Q: What does DFT (r2SCAN) give for a Zn atom (neighbours O at 1.93, 1.97 and 2.01 Å; H at 1.62 Å; nearest metal Zn at 3.00 Å; 1.62 Å from the defect) at interstitial H (charge -1; as H on metal; nearest metals Zn at 1.6 Å, In at 2.1 Å, Zn at 2.5 Å, Ga at 2.5 Å and Zn at 3.2 Å) in amorphous 2:1:2 indium-gallium-zinc oxide (remark: such values missed their lab check; a learned potential made the glass; usually not the lowest form at this charge; includes a lasting rearrangement of the glass)?
A: The C_Q (e²qQ/h) of ⁶⁷Zn is 19.4 MHz and the electric field gradient asymmetry parameter is 0.65.

Q: What does DFT (r2SCAN) give for an O atom (bonded to 1 In, 2 Ga and 1 Zn; 3.81 Å from the defect) at an O vacancy holding one H (charge +1; as H on metal; the missing O was bonded to 2 Ga and 2 Zn; nearest metals Zn at 1.6 Å, Zn at 2.2 Å, Ga at 2.3 Å, Ga at 2.6 Å and Ga at 3.5 Å) in amorphous phase of InGaZnO₄ (3 K/ps quench) (remark: such values missed their lab check; a learned potential made the glass)?
A: The ¹⁷O C_Q is -3.17 MHz and the electric field gradient asymmetry parameter is 0.73.

Task: estimate the ωB97M(2)//PBE0-D3(BJ) result for the gas-phase reaction Ti(OMe)3(OiPr) → TiH(OMe)3 + Me2CO (remark: not checked against measurements).
Answer: reaction enthalpy at 298 K 198.9 kJ mol⁻¹

Task: estimate the DFT (r2SCAN) result for interstitial O in amorphous In-Ga oxide (In:Ga = 1:1) (charge -1, with O bonded to In at 2.34 Å, In at 2.44 Å) (remark: a learned potential made the glass).
Answer: Bader charge of that O -0.81 e